Computed values

Calculations on Al2InGa3As6 (space group Cm, #8) with DFT-PBEsol yield a hole effective mass m_h* harmonically averaged over directions of 0.104 m0 and an excess enthalpy over a mechanical mixture of Cm InGaAs2 and Cm AlGaAs2 of 3.438 meV per atom.

Calculations on Na3Ag5Se4 (space group P-43m, #215) with LAK yield a hole effective mass m_h* harmonically averaged over directions of 0.207 m0.